We ran r2SCAN+rVV10 on F-covered Cu(110) at a coverage of 22.3 F atoms/nm², starting from the clean surface (periodic surface cell, 0.72 nm² in area) (remark: a rebuilt layer, which a real surface needn't reach; from a provisional projection) and found that its initial mean ICOHP of intact Cu–Cu backbonds, surface Cu later bonded to 1 added F is -0.83 eV and its average back-bond ICOHP to Cu after surface modification (unbroken bonds, surface Cu with 1 added F) is -0.82 eV.